Computed values

r2SCAN+rVV10 predicts that an N atom (in C10H31N5Ta; bonded to H, 2 C and Ta) of reacted Ta(NMe2)5 (turned into C10H31N5Ta (with H from the slab, on O)) on OH-terminated amorphous SiO₂ (4.1 OH nm⁻²) (0.69 nm⁻² coverage) (remark: one small patch, and a learned potential made the glass; the surface is metastable, as it has a lower form; other products may be lower) has a nitrogen–hydrogen bond length of 1.02 angstrom, a shortest N–C bond of 1.47 angstrom, a longest N–C bond length of 1.48 angstrom, a nitrogen–tantalum bond length of 2.47 angstrom and a z coordinate relative to the highest non-hydrogen atom of the slab without adsorbate of -0.5 angstrom.
r2SCAN+rVV10 predicts that a surface N atom (bonded to 2 H and Si, and to Si of the adsorbate; 0.8 Å below the adsorbate-free surface's top heavy atom) beside intact adsorbed SiHCl3 on amorphous Si₃N₄ with areal densities of 4.3 × 10¹⁴ NH₂/cm² and 4.3 × 10¹⁴ NH/cm² (0.86 nm⁻² coverage) (remark: one small patch, and a learned potential made the glass; the surface is metastable, as it has a lower form) has a nitrogen–hydrogen bond length of 1.02 angstrom, a nitrogen–silicon bond length of 1.84 angstrom and a N(surface)-Si(adsorbate) bond distance of 2.06 angstrom.